First-principles data

Within HSE12s, W4NiGaC2 (P-6m2) (on the lattice of V4NiGaC2) is found to have a density of states within about 0.2 eV of the Fermi energy of 0.544 states/eV per atom.
Sc6NiPd2Zn3 (Cmmm) was studied in HSE06 hybrid DFT, where its B_0 equals 94 GPa.
CaZn2Si (R-3m) was studied in optB86b-vdW, where its cell volume per atom equals 20 Å^3/atom.
Within HSE06 hybrid DFT, BeCd3Se2Te2 (Cmm2, no. 35) is found to have a theoretical band gap E_g of 1.8 eV.
Within HSE06 hybrid DFT, Al3PAsSb (P3m1, no. 156) ((11-20)-plane biaxial strain: +0.8%) is found to have a theoretical band gap E_g of 1.1 eV.
Re4S4Te3Se (R3m) was studied in vdW-DF3-opt1, where its density of states within about 0.4 eV of the Fermi energy equals 0.197 states/eV per atom and its mixing energy relative to ReSTe and ReSSe in the F-43m structure equals 10.58 meV atom⁻¹.
CsRb2TaSe4 (I-42m, no. 121) (lattice fixed to that of CsRb2TaPo4) was studied in DFT (PBEsol), where its ε_∞ (isotropic average) equals 3.464, its direction-averaged n(0) equals 1.861 and its optical birefringence (extraordinary minus ordinary) equals 0.018.
Within r2SCAN meta-GGA, V2InN (P63/mmc) (on the lattice of Ti2InN) (remark: doubtful) is found to have a ρ(300 K) of 137 μΩ-cm.
Within MACE-MPA-0 (machine-learned potential), Fe2CoNiPd4P4 (I-42m, no. 121) (strained +6.75% in shear between [100] and [001]) is found to have a lowest zone-centre optic mode frequency (negative when imaginary) of 66.59 cm⁻¹.
Within WC, RhPtCu2Te8 (C2/m, no. 12) is found to have a cell volume per atom of 24 Å^3/atom.
Within r2SCAN meta-GGA, Hg2Zn3S2Te3 (Imm2, no. 44) is found to have a cell volume per atom of 27 Å^3/atom.
Within rigid-ion Morse (force field), CaO ((110)-plane biaxial strain: +1%) is found to have a strain energy per atom of 1.832 meV atom⁻¹ and an avg. in-plane stress (+ = tension) of 2.122 GPa.